Simulation summary

SCAN+rVV10 predicts that VIr3 (space group Pm-3m) has a calculated band gap of 0.00 eV.